First-principles data

Task: estimate the HSE result for monoclinic Al2AsBiH2Rb2 (space group Pm) (superlattice, 1/1 stacking).
Answer: theoretical band gap 1.53 eV

Task: estimate the PET-OMat-S (machine-learned potential) result for monoclinic Mg2S2SeTeZn2 (space group Pm) (superlattice, 2/2 stacking).
Answer: bulk modulus 51 GPa

Q: What does rev-vdW-DF2 give for a sheet of Br2Cd?
A: The ionization potential is 7.36 eV.

Q: What does r²SCAN+rVV10 give for a sheet of H2S2Sr (parallel bilayer, H-on-S stacking)?
A: The electron affinity is 1.29 eV.

Task: estimate the GGA-PBEsol result for trigonal Fe4GaIn (space group P-3m1) (superlattice, 2/2 stacking).
Answer: net magnetic moment 1.50 μB per atom

Q: What does r²SCAN give for δ-NTi?
A: The density of states within about 0.4 eV of the Fermi level is 0.413 states/eV per atom.

In the lab, KO (Cmce) shows a formation enthalpy of -496 kJ/mol for K2O2, or -1.29 eV/atom (298 K).
Q: What does r²SCAN give for KO (space group Cmce)?
A: The formation energy is -1.22 eV per atom.

Q: What does r²SCAN give for orthorhombic Nb2SSe (space group Pmm2) (superlattice, 3/3 stacking)?
A: The volume is 16.7 Å³ per atom.